Task: estimate the transition-state theory on optB88-vdW//r²SCAN+rVV10 result for the reaction [C6H6N]* + Ru(cymene)(chd) → [C6H6N]Ru(cymene)* + chd (Ru(cymene)(chd) = (1,3-cyclohexadiene)(p-cymene)ruthenium) at a full inhibitor layer of aniline (bound by aniline → C6H6N* + ½ H2; 4.5 per nm²) on pristine TiN(100) (1.78 nm² cell, gas at 10 Pa) (remark: not checked against measurements; from a constrained structure, not a true saddle; with estimated vibrations).
Answer: log10 of the rate constant of the reaction from the adsorbed state in s⁻¹ (250 °C) -48.5

Q: What does transition-state theory on HSE06-D3(BJ)//r²SCAN+rVV10 give for the reaction [C6H5N]H* + ZnEt2 → [C6H5N]ZnEt* + C2H6 (ZnEt2 = diethylzinc) at a full inhibitor layer of aniline (bound by aniline + OH* → C6H6N* + H2O; 4.2 per nm²) on a-HfO$_{2}$ slab with 6.7 surface OH per nm² (1.19 nm² cell, gas at 10 Pa) (remark: not checked against measurements; one patch of a glass that a learned potential made; with estimated vibrations)?
A: The log10 of the rate constant of the reaction from the adsorbed state in s⁻¹ (250 °C) is -5.8.

Task: estimate the transition-state theory on r²SCAN+rVV10 result for HfCl4 adsorbed on a full inhibitor layer of phenol (bound by phenol → C6H5O* + ½ H2; 4.7 per nm²), less one molecule per cell, on bare copper(111) (1.48 nm² cell) (remark: not checked against measurements; the inhibitors move aside, over an unknown barrier; with estimated vibrations).
Answer: Arrhenius activation energy of molecular desorption (250 °C) 0.90 eV, log10 of the prefactor of molecular desorption in s⁻¹ (250 °C) 16.8, log10 of the rate constant of molecular desorption in s⁻¹ (150 °C) 6.1, log10 of the rate constant of molecular desorption in s⁻¹ (250 °C) 8.2 and log10 of the rate constant of molecular desorption in s⁻¹ (350 °C) 9.5

Task: estimate the rev-vdW-DF2//r²SCAN+rVV10 result for tetrakis(dimethylamido)hafnium adsorbed on a full inhibitor layer of diethyl disulfide (bound by Et2S2 → 2 C2H5S*; 2.5 per nm²), less one molecule per cell, on bare Ru(0001) (1.57 nm² cell) (remark: not checked against measurements).
Answer: molecular adsorption energy (negative if bound) -0.86 eV